First-principles data

Formula; Space group; Method; Result
CmPS3; P21/m; HSE06+D3; computed band gap 2.00 eV
(20-1) SrCaCoN2 surface; C2/m; r2SCAN meta-GGA; surface energy 0.67 J/m2
Li5Sc6Cu6BeGa4Al; P1; r2SCAN meta-GGA; formation energy from the elements -0.37 eV/atom
CuAuTa2Se5; P3m1; r²SCAN+rVV10; formation energy from the elements -0.55 eV/atom